DFT results

NH₂/NH-terminated β-Si₃N₄(101̄0) (4.5 NH₂/nm², 4.5 NH/nm²), etch step (*N)3SiF + HF(g) → (*N)2SiF2 + *NH (HF breaking the Si-N back bond), supercell cross-section 1.32 nm² by transition-state theory on HSE06-D3(BJ)//r2SCAN+rVV10 with a ωB97M-V cluster correction (remark: r2SCAN+rVV10 missed its lab check on barriers; a higher saddle may lie on the way) => log₁₀ of the barrier-crossing rate (s⁻¹ per free site) from the gas phase at 250 °C and 1 Torr -8.0, log₁₀ of the barrier-crossing rate (s⁻¹ per free site) from the gas phase at 600 °C and 1 Torr -3.7, base-10 logarithm of the first-order rate constant in s⁻¹ for reaction of the adsorbed reactant at 25 °C -20.9, base-10 logarithm of the first-order rate constant in s⁻¹ for reaction of the adsorbed reactant at 250 °C -6.6, base-10 logarithm of the first-order rate constant in s⁻¹ for reaction of the adsorbed reactant at 600 °C 1.1
amorphous SiO₂ with 4.1 × 10¹⁴ F atoms/cm², etch step (*O)3SiF + ClF3(g) → (*O)2SiF2 + *OClF2 (ClF3 breaking the Si-O back bond), central Si with r(Si–F) = 1.56 Å and r(Si–O) = 1.61, 1.62, 1.64 Å before reaction, scissile bond 1.64 Å, A_cell = 1.45 nm² by transition-state theory on HSE06-D3(BJ)//r2SCAN+rVV10 with a ωB97M-V cluster correction (remark: r2SCAN+rVV10 missed its lab check on barriers; a lower path may exist; one patch of a glass that a learned potential made; one site of one small amorphous model; the surface is metastable, as it has a lower form) => log₁₀ of the barrier-crossing rate (s⁻¹ per free site) from the gas phase at 25 °C and 1 Torr -11.5, log₁₀ of the barrier-crossing rate (s⁻¹ per free site) from the gas phase at 250 °C and 1 Torr -6.4, log₁₀ of the barrier-crossing rate (s⁻¹ per free site) from the gas phase at 600 °C and 1 Torr -3.4, base-10 logarithm of the first-order rate constant in s⁻¹ for reaction of the adsorbed reactant at 25 °C -5.9, base-10 logarithm of the first-order rate constant in s⁻¹ for reaction of the adsorbed reactant at 250 °C 1.6, base-10 logarithm of the first-order rate constant in s⁻¹ for reaction of the adsorbed reactant at 600 °C 5.5
Ge(111), with one H on each top Ge atom, etch step (*Ge)3GeH + MeOH(g) → (*Ge)3Ge(OCH3) + H2(g) (MeOH replacing H), 1.25 nm² cell by transition-state theory on rev-vdW-DF2//r2SCAN+rVV10 (remark: r2SCAN+rVV10 missed its lab check on barriers) => log₁₀ of the barrier-crossing rate (s⁻¹ per free site) from the gas phase at 25 °C and 1 Torr -18.9, log₁₀ of the barrier-crossing rate (s⁻¹ per free site) from the gas phase at 250 °C and 1 Torr -10.0, log₁₀ of the barrier-crossing rate (s⁻¹ per free site) from the gas phase at 600 °C and 1 Torr -5.0, base-10 logarithm of the first-order rate constant in s⁻¹ for reaction of the adsorbed reactant at 25 °C -11.5, base-10 logarithm of the first-order rate constant in s⁻¹ for reaction of the adsorbed reactant at 250 °C -1.7
silicon (100)-(2×1) with a single chlorine on each dimer atom, etch step (*O)2(*SiCl)SiCl + Cl(g) → (*O)2SiCl2 + *SiCl• (Cl• breaking the Si-Si dimer bond; O inserted in two of its back bonds), 1.18 nm^2 surface supercell by transition-state theory on RPBE//r2SCAN+rVV10 (remark: r2SCAN+rVV10 missed its lab check on barriers; a lower path may exist; semilocal DFT tends to lower or remove radicals' barriers; without the halogen atom's spin-orbit coupling) => log10 r (r in s⁻¹ per free site) from the gas phase at 1 Torr, 25 °C -3.7, log10 r (r in s⁻¹ per free site) from the gas phase at 1 Torr, 250 °C -0.3, log10 r (r in s⁻¹ per free site) from the gas phase at 1 Torr, 600 °C 1.6